Simulation summary

According to PBEsol ΔSCF on r²SCAN geometries, the v_{Te}-Na_{Cd} associate in zinc-blende CdTe (charge -1, atom: Cd with 1 Cd at 2.87 Å, 3 Te at 2.95 to 3.15 Å and 1 Na at 3.53 Å, 2.1 Å from the defect) (remark: such values missed their lab check, which had only other elements) has a Cd 3d core-level shift (CLS) referenced to the ideal bulk crystal of -0.36 eV. At the PBEsol ΔSCF on r²SCAN geometries level, the Si_{Ga}-Cd_{Ga} associate in wurtzite GaN (charge 0, atom: Cd with 4 N at 2.17 to 2.23 Å, part of the defect) (remark: such values missed their lab check, which had only other elements) shows a Cd 3d core-level binding energy shift relative to substitutional Cd on the Ga site in charge state -1 of 0.50 eV.